First-principles data

Task: estimate the DFT (r2SCAN) result for InGeTaO6 [P-31c].
Answer: energy above hull 75 meV/atom, cohesive energy 5.76 eV/atom, density 7.55 g/cm³ and formation energy with spin-orbit coupling -2.283 eV/atom

Q: What does DFT (r2SCAN) give for Zr2CS (zirconium carbosulfide) [R3m]?
A: The wavelength (dip in reflectance) is 410 nm and the reflectance (dip in reflectance) is 34 %.

Q: What does DFT (r2SCAN) give for MoP4 (molybdenum tetraphosphide) [C2/c]?
A: The bulk modulus is 143 GPa.

Q: What does r2SCAN+rVV10 give for C12H11ClN4O4 [P-1]?
A: The distance to the next valence band is 0.29 eV.

Q: What does DFT (r2SCAN) give for LaY2AlO [P4/mmm]?
A: The elastic constant (C11) is 141 GPa, the elastic constant (C12) is 66.6 GPa, the elastic constant (C13) is 38.4 GPa, the elastic constant (C33) is 153 GPa, the elastic constant (C44) is 37.6 GPa and the elastic constant (C66) is 61.9 GPa.

Q: What does DFT (r2SCAN) give for V2Ir2Pd [P4/mbm]?
A: The volume is 14.5 Å³ per atom.

Q: What does DFT (r2SCAN) give for CeRh2Sn [Amm2]?
A: The calculated band gap with spin-orbit coupling is 0.00 eV.

Q: What does DFT (r2SCAN) give for TiNi6Ga [P4/mmm]?
A: The calculated band gap is 0.00 eV.

Q: What does r2SCAN + spin-orbit coupling give for SrLaAgTe3 [Pnma]?
A: The valence spin splitting is 0.00 meV, the valence spin splitting coefficient α is 0.00 eV Å, the conduction spin splitting is 0.00 meV and the conduction spin splitting coefficient α is 0.00 eV Å.

Task: estimate the DFT (r2SCAN) result for BaCa2Al [P4mm].
Answer: absorption of a small sphere in water (400 to 700 nm) 42 μm²/μm³ and absorption of a small sphere in water (700 to 1350 nm) 6.2 μm²/μm³

Task: estimate the r2SCAN+U result for K3CdPu2O9 [Cm].
Answer: mean Bader basin volume (K) 18.1 Å³, mean Bader basin volume (Cd) 14.0 Å³, mean Bader basin volume (Pu) 13.4 Å³ and mean Bader basin volume (O) 14.7 Å³

Task: estimate the DFT (r2SCAN) result for Ba2Au4Ge3Bi [P-4m2].
Answer: resistivity times mean free path along worst axis 36.8 ×10⁻¹⁶ Ω m²

Q: What does DFT (r2SCAN) give for Pt7Zn3 [C2/m] (remark: metallic, and in good metals electrons carry most of the heat)?
A: The bulk over shear modulus is 3.18, the longitudinal sound speed is 4.26 km/s, the transverse sound speed is 2.01 km/s, the mean sound speed is 2.26 km/s, the Debye temperature is 274 K and the minimum lattice thermal conductivity is 0.77 W/(m K).

Task: estimate the DFT (r2SCAN) result for Zr5Si2As [I4/mcm].
Answer: resistivity times mean free path along worst axis 26.8 ×10⁻¹⁶ Ω m²

Task: estimate the DFT (r2SCAN) result for Ca4NiGa3 [Pmm2].
Answer: field gradient Vzz (Ni) -1.75 ×10²¹ V/m², field gradient's asymmetry (Ni) 0.81, quadrupole coupling size (Ni) 6.87 MHz and highest NQR line (Ni) 3.80 MHz

Task: estimate the r2SCAN+rVV10 result for Cs3Pr2TmS6 [C2/m].
Answer: electron mass (along b) 0.47 m_e, electron mass (at 5° from a) 0.48 m_e and electron mass (at 5° from the normal to the ab plane) 0.60 m_e

Q: What does r2SCAN+U give for SrMnF4 [Cmcm]?
A: The distance to the next valence band of its spin is 0.00 eV.

Q: What does DFT (r2SCAN) give for SrCo2GeP [I4mm]?
A: The bulk modulus is 86 GPa.

Task: estimate the DFT (r2SCAN) result for InGa3N4 [Cm].
Answer: mean Bader charge (In) 1.56 e, mean Bader charge (Ga) 1.64 e and mean Bader charge (N) -1.62 e

Task: estimate the DFT (r2SCAN) result for Zr4CoPd [P4/mcc] (remark: metallic, and in good metals electrons carry most of the heat).
Answer: bulk over shear modulus 6.05, longitudinal sound speed 4.48 km/s, transverse sound speed 1.65 km/s, mean sound speed 1.87 km/s, Debye temperature 208 K and minimum lattice thermal conductivity 0.60 W/(m K)

Task: estimate the DFT (r2SCAN) result for Rb3Na(TeO3)2 [P-3m1].
Answer: electron mass (in the ab plane) 0.93 m_e and electron mass (along c) 1.7 m_e

Q: What does r2SCAN+U give for V4Mo2O13 [P1]?
A: The mean field temperature is 206 K and the Curie Weiss temperature is 166 K.

Q: What does DFT (r2SCAN) give for Mn5Ir [Amm2]?
A: The states at the Fermi level is 0.72 per eV per atom.

Task: estimate the DFT (r2SCAN) result for K2YbBe2F8 [R-3m].
Answer: volume 12.7 Å³ per atom

Q: What does r2SCAN+rVV10 give for C6H12Cl6N8O2P6 [P-1]?
A: The distance to the next valence band is 0.00 eV.

Task: estimate the DFT (r2SCAN) result for LaMg3Pd2 [P6/mmm].
Answer: calculated band gap 0.00 eV

Task: estimate the DFT (r2SCAN) result for Ta2Te [C2/m].
Answer: interband ε2 (0.5 eV) 69, interband ε2 (0.75 eV) 47, interband ε2 (1 eV) 36, interband ε2 (1.25 eV) 31, interband ε2 (1.5 eV) 26 and interband ε2 (2 eV) 20

Q: What does r2SCAN+rVV10 give for Rb2CdGaSb2 [Ibam]?
A: The nearest neighbours (Ga–Sb) is 2.87 Å, the nearest neighbours (Cd–Sb) is 2.96 Å and the nearest neighbours (Rb–Cd) is 3.67 Å.

Q: What does DFT (r2SCAN) give for Hf2ON2 [P1]?
A: The elastic constant (C11) is 383 GPa, the elastic constant (C12) is 154 GPa, the elastic constant (C13) is 152 GPa, the elastic constant (C22) is 372 GPa, the elastic constant (C23) is 149 GPa and the elastic constant (C33) is 369 GPa.

Q: What does DFT (r2SCAN) give for CaAlB3O7 [Cmme]?
A: The shear modulus is 130 GPa, the Young's modulus is 319 GPa, the Poisson ratio is 0.23, the density is 3.45 g/cm³, the hydrostatic bulk modulus is 197 GPa and the universal anisotropy index is 0.31.
Measurements on CaAlB3O7 (Cmme) find a density of 3.44 g/cm³ (johachidolite).

Task: estimate the DFT (r2SCAN) result for Hf [Im-3m].
Answer: unscreened plasma energy of free electrons 6.42 eV, lowest plasmon 16.69 eV, plasmonic quality −ε1/ε2 at 633 nm 0.72, sunlight absorbed by an opaque piece 35 %, daylight through a 10 nm film 55 % and mean interband ε2 from 800 to 2500 nm 17

Task: estimate the r2SCAN+rVV10 result for Mg2Ga2SeS4 [P-3m1].
Answer: hole mass (in the ab plane) 0.83 m_e